Simulation summary

copper chromium disulfide [R3m] by DFT-HSE06 => magnetic moment 0.75 μB/atom
Ba2FeMoSe6 [I4/m], external pressure of 6 GPa by DFT (LDA) (remark: doubtful) => magnetic moment 0.18 μB/atom
NiCo3 [Pm-3m] by DFT (LDA) => magnetic moment 1.38 μB/atom
MgMn6Ga3As3 [P-6m2], ε_biax = +2.4% in the (0001) plane by DFT-PBE => magnetic moment 1.00 μB/atom